At the r²SCAN+rVV10 level, Cl1 In1 S4 Sb2 in P2₁/m shows a mh* along the heaviest direction of 14.82 m_0, an energy separation between the highest and second-highest valence bands at the VBM k-point of 0.29 eV, a smallest vertical gap to the next band up among states near the conduction band edge of 0.54 eV, a minimum VB1–VB2 splitting over states near the VBM of 0.23 eV, an electron mass mn* along the lightest direction parallel to the layers of 0.83 m_0 and a conduction-band effective mass ratio in the layer plane (heaviest to lightest direction) of 8.5.
At the PBEsol, fully quasi-harmonic level, Zr2HgN in P63/mmc shows a mean linear thermal expansion coefficient at 300 K (full QHA, PBEsol) of 7.9 ppm/°C.
At the phonons alone in r²SCAN, at 300 K level, Pd3Hg2 in I4/mmm shows a mean free path of conduction electrons at 300 K with the r2SCAN meta-GGA of 36.7 nm.
According to G0W0 from r²SCAN (with r²SCAN's spin-orbit coupling added), 1T-zirconium disulfide has a minimum vertical band gap from one-shot GW with spin-orbit coupling of 2.78 eV and a calculated direct QP gap minus fundamental QP gap (G_0W_0, SOC included) of 0.63 eV.